## MoCp2Cl2 adsorbed on Mo(110) precovered with 11.4 H per nm², 1.75 nm² cell
RPBE//rev-vdW-DF2 results
remark: the same calculation in rev-vdW-DF2 missed its lab check on clean surfaces; an adsorbed state may be short-lived; it may split as it lands; it binds differently on the clean surface
change in adsorption energy from the clean surface (positive if weaker): 0.30 eV

## atomic H adsorbed on Ru(10-15) precovered with 1.8 dmbd per nm², 1.69 nm² cell, dmbd: 2,3-dimethylbutadiene
rev-vdW-DF2 results
remark: this method missed its lab check on clean surfaces; the clean surface's cell may differ in width
change in adsorption energy from the clean surface (positive if weaker): -0.01 eV